Within HSE06 ΔSCF on r²SCAN+rVV10 geometries, an F atom (bonded to 2 Hf of the surface) of reacted NF3 (split into F2N (on N) and F (on Hf)) on HfO₂(001) (monoclinic, aminated, 3.8 bridging NH₂ + 3.8 bridging OH per nm²) (at a coverage of 0.95/nm²) (remark: its lab check passed, but had no case like this; the surface is metastable, as it has a lower form; other products may be lower) is found to have a BE(F 1s) relative to E_vac of the surface prior to adsorption (single-line experimental calibration) of 689.19 eV.
An F atom (bonded to B, and to Al of the surface; one of 2 alike) of intact adsorbed BF3 on AlN(10-10) (clean surface) (at a coverage of 1.08/nm²) was studied in HSE06 ΔSCF on r²SCAN+rVV10 geometries (remark: its lab check passed, but had no case like this; at best metastable, as a reacted form is lower; a bond of the surface opens), where its BE(F 1s) relative to E_vac of the surface prior to adsorption (single-line experimental calibration) equals 691.89 eV.
An F atom (bonded to W, and to Ga of the surface; F-W 2.17 Å, F-surface Ga 1.92 Å) of intact adsorbed WF6 on GaN(10-10) (clean surface) (at a coverage of 1.01/nm²) was studied in HSE06 ΔSCF on r²SCAN+rVV10 geometries (remark: its lab check passed, but had no case like this; partly dissociated, with a bond stretched by over 18%), where its BE(F 1s) relative to E_vac of the surface prior to adsorption (single-line experimental calibration) equals 689.98 eV.